DFT results

We ran r2SCAN on the rhombohedral perovskite LaCuO₃(123̄2) surface and found that its surface energy is 1.39 J/m2.

When MgZnO₂ (Pna2₁) is calculated with r2SCAN, the density is 4.28 g/cm³, the energy above competing phases is 52 meV/atom and the cohesive energy is 4.47 eV/atom.

When Ag3Sn2Si3P6 (I-43m) (temperature: 600, bands: hse06, carriers: holes, doping: 19) is calculated with phonons at Γ and the response to a field (r²SCAN+rVV10), the static permittivity, as AMSET was given it is 24.6 and the polar phonon's effective energy is 19 meV.

We ran HSE06 on Ag₇NbS₆ (Pc) (remark: without LO-TO splitting) and found that its top optical phonon is 434 cm-1.

We ran r2SCAN on LuZr₂NbO₈ (C2) and found that its volume is 11.6 Å³/atom.

When Rb₃As₉P₂ (Pbcn) is calculated with r²SCAN+rVV10, the net moment is 0.00 μB/atom.

When AcRh₃O₆ (C2/m) is calculated with HSE06, the calculated least direct gap is 3.42 eV.

We ran strained cells' stresses (r²SCAN) on La₃InPo₆ (Cmc2₁) (temperature: 900, bands: hse06, carriers: holes, doping: 19) and found that its longitudinal modulus, as AMSET was given it is 53 GPa.

When AgAlGe2As4 (I-4) (temperature: 300, grain: 50) is calculated with r2SCAN, the lattice thermal conductivity along c at 300 K by the Boltzmann equation in r2SCAN is 8.39 W/(m K) and the share of the lattice thermal conductivity in r2SCAN at 300 K that is left in grains of 50 nm is 31 %.

We ran r2SCAN on Na₂Mg₃Te₄ (Pm) and found that its bulk modulus is 20 GPa.

We ran r2SCAN on Cs₂RbCa₂VMo₂O₁₂ (Cc) and found that its volume is 18.0 Å³/atom.

When Fr₄Pd (Cmcm) is calculated with r²SCAN+rVV10, the spin polarisation of the current, negative for the minority spin is 0.00 %, the root-mean-square Fermi velocity is 4.36 10⁵ m/s, the lowest plasma frequency of any direction is 1.15 eV, the resistivity times mean free path is 48.5 10⁻¹⁶ Ω m², the resistivity times mean free path, along the best axis is 30.5 10⁻¹⁶ Ω m² and the resistivity times mean free path, along the worst axis is 141.8 10⁻¹⁶ Ω m².